ωB97M-V/C-PCM//B3LYP-D4 predicts that the aqueous cleavage of the Si-F bond of Si(OSiH3)2(OH)-F (a cluster model of fluorinated SiO2) by water (+3 explicit H2O, pure H2O, associative) (remark: this method missed its lab check) has a ΔG<sub>RC</sub> relative to isolated reactants (T = 25 °C) of 20.2 kJ mol⁻¹, a relative Gibbs energy of TS1 (Si-O formation, 25 °C, separated reactants taken as zero) of 41.6 kJ mol⁻¹, a relative free energy ΔG of the adduct IM1 at 25 °C (separated reactants taken as zero) of 35.0 kJ mol⁻¹, a Gibbs free energy of TS2 (3 H transfers) relative to the separated reactants at 25 °C of 66.8 kJ mol⁻¹, a relative Gibbs energy of the adduct INT2 (25 °C, separated reactants as zero) of 60.3 kJ mol⁻¹ and a TS3 free energy relative to infinitely separated reactants (Si–F scission with 2 H transfers, T = 25 °C) of 76.2 kJ mol⁻¹. CCSD(T)//ωB97X-D3(BJ) gives the gas-phase dissociative electron attachment e⁻ + GeEt3 → GeEt2 + C2H5⁻ (remark: not checked against measurements) a thermodynamic threshold (T = 0 K) of 2.19 eV.